First-principles data

[PBE] ordered Ta₀.₂₅Nb₀.₇₅C (space group Pm3̄m, cubic): incompressibility = 308 GPa
[optB86b-vdW] low cristobalite (SiO₂), (100) slab, 5.1 Å thick: CBM depth below vacuum = 3.15 eV [observed: SiO2 (amorphous): electron affinity 0.9 eV (300 K, approximate)]
[PBE] half-Heusler TiPtGe (space group F4̄3m, cubic), (110) slab, 6.4 Å thick: work function = 4.28 eV
[r2SCAN+D3(BJ)] ordered Sb₂S₁.₅Te₁.₂₅Se₀.₂₅ (space group Pm, monoclinic): hole eff. mass (directional harmonic avg.) = 0.616 m₀, enthalpy of mixing ΔH_mix from the P21/m end members Sb₄S₃Se₃ and Sb₄S₃Te₃ = 4.349 meV per atom
[HSE06] InAl5As6 (space group Cm): calculated maximum gap around the Fermi energy = 2.336 eV, calculated ε(lowest unoccupied) − ε(highest occupied) = 2.336 eV
[LDA] K1 O2 Sc1 (space group R3̄m, rhombohedral), (112̄0) slab, 4.8 Å thick: surface energy = 1.47 J m-2
[PBE] Bi1 Na1 O6 Ti2 (space group C2/m, monoclinic): lattice parameter a = 10.91 Å, b = 5.457 Å, length of lattice vector c = 5.697 Å
[SevenNet-l3i5 (machine-learned potential)] Ba2 O6 Sn1 Ti1 (space group Amm2, orthorhombic), neutral O-site vacancy (next to 1 Ti), 30-atom simulation cell, with respect to the elemental phases: formation energy E_f = 5.00 eV
[PBE] ordered Al₀.₇₅In₀.₂₅P₀.₅Sb₀.₅ (space group Cm, monoclinic): ΔEf = -0.29 eV/atom
[PBEsol] TaNb2Ru9 (space group P-3m1): ΔEf = -0.14 eV/atom
[PBE] TiSi, (010) film, about 7 Å thick: density of states N(E) averaged over approximately EF ± 0.2 eV = 0.687 states/eV per atom
[TPSS] ordered Ga₀.₅Al₀.₅Sb (space group R3m, rhombohedral), substitutional Cd on the Ga site, 1 of 7 replaced (remark: doubtful: it includes the strain energy of another functional's geometry): energy of substitution = 0.77 eV
[PBE+D3(BJ)] PtS2 (space group P-3m1), sheet, 2 layers: cleavage energy Ecl = 0.61 J m-2
[PBEsol] Cd1 Pb2 S2 Se1 (space group P3̄m1, trigonal), (101̄0) slab, 7.1 Å thick: surface energy = 0.43 J m-2
[PBEsol] C1 I1 Y1 (space group C2/m, monoclinic): density of states N(E) averaged over approximately EF ± 0.2 eV = 0.277 states/eV per atom
[SCAN] c-Si, neutral lattice vacancy, 32-atom simulation cell: total spin moment per cell = 2 μB, largest local magnetic moment (spin contribution) = 0.135 μB